| Crystal | Space group | System | Theory | Remark | Result |
|---|---|---|---|---|---|
| gas-phase protolysis Cu(iPr-amd) + HCOOH → Cu(HCOO) + HiPr-amd | - | HiPr-amd: N,N'-diisopropylacetamidine, iPr-amd: N,N'-diisopropylacetamidinate | ωB97X-D3(BJ) | - | entropy of reaction at 298 K and 1 bar 9.9 J/(mol K) |
| amorphous In-Ga-Zn oxide (In:Ga:Zn = 3:1:1) | - | O atom (bonded to 4 In; 2.64 Å from the defect) at an O vacancy holding one H (charge +1; as H on metal; the missing O was bonded to 4 In; nearest metals In at 2.1 Å, In at 2.3 Å, In at 2.3 Å, In at 2.5 Å and In at 3.1 Å) | r²SCAN | not checked against measurements; a learned potential made the glass; without the cell's charged background, about 0.2 eV higher per unit of positive charge; with the core hole its sign may differ | initial-state oxygen 1s core-electron binding energy minus its mean value in the film without defects -0.27 eV; initial-state O 1s core-level shift (CLS) from the same atom's binding energy in the pristine structure -0.24 eV |
| HfZrO4 | Pc | Al on Zr's site next to interstitial H, net spin 0 μB at charge 0 and 1 μB at charge -1 | DD-r²SCAN | one charge is never the lowest (negative U) | ΔQ (0/-1) 2.29 amu^½ Å; ΔR_max between charge states 0 and -1 0.21 angstrom |
| amorphous indium gallium oxide with an atomic In:Ga ratio of 2:1 | - | In atom (neighbours O at 2.11, 2.12, 2.17, 2.19, 2.21 and 2.25 Å; nearest metal In at 3.05 Å; 3.69 Å from the defect) at an O vacancy (charge +2; the missing O was bonded to 2 In and 2 Ga; nearest metals In at 1.8 Å, Ga at 2.1 Å, In at 2.2 Å, Ga at 2.6 Å and Ga at 3.4 Å) | r²SCAN | such values missed their lab check, which had only other elements; a learned potential made the glass; includes a lasting rearrangement of the glass | C_Q (e²qQ/h) of ¹¹⁵In 72 MHz; EFG asymmetry parameter η 0.88 |
| β-gallia | - | hafnium-nitrogen pair (Hf_Ga–N_O), charge 0, O position with CN 4 and d(O–Ga) = 1.87–2.07 Å, plus Ga position with CN 6 and d(Ga–O) = 1.94–2.07 Å | r²SCAN | such values missed their lab check | O 1s BE(defective) − BE(pristine), initial state only, single atom, higher-valued of 2 kinds of site at 3.1 Å from the defect centre 0.06 eV; mean initial-state O 1s binding energy shift of 2 atoms at 3.8 Å from the defect centre, relative to the pristine crystal -0.15 eV; O 1s binding energy shift relative to defect-free bulk in the initial-state approximation (single atom 4.1 Å from the defect centre) 0.20 eV |
| interstitial H near the interface of orthorhombic Hf0.5Zr0.5O2(100) on amorphous SiO2 | - | 6.4 Å into the amorphous SiO2 from interface 1, bonded to 1 O at charge +1, bonded to 1 Si at charge -1 | HSE06 | one site in one model | spin-only total magnetic moment of the supercell, charge state +1 0.00 Bohr magnetons; minimum bond length at the H atom (H–O bond), charge state +1 0.974 angstrom; intrinsic atomic orbital charge, H atom, q = +1 0.45 e |
| reaction SiH3Cl* → SiH3* + Cl* on Ni-terminated δ-Ni2Si(100) (axes b < a < c) precovered with 2.9 PF3 per nm² | - | simulation cell of 1.05 nm² in the surface plane | harmonic transition-state theory on r²SCAN+rVV10//rev-vdW-DF2 | the same calculation in rev-vdW-DF2 missed its lab check on clean surfaces' barriers; the barrier may be too high, as the path starts above the reactants' lowest state; the layer rearranges into a higher form than its reference, and a lower one may exist | log₁₀ of the reaction probability per gas-surface collision at 300 °C, without blocking by the layer 0.0 |
| an As dangling bond (backed by two Ga and one As) near the interface of Al2O3 on As-terminated GaAs(001) | - | 1.6 Å into the GaAs from interface 2, the lower As-terminated (001) face of GaAs against Al2O3, total charge 0, reaction: As-H + H2O → As-OH + H2 | RPBE | one path at one site in one model; an end point may not be fully relaxed; not checked against measurements | energy of the final configuration relative to an isolated uncharged passivated centre and one H2O molecule in vacuum 0.63 eV |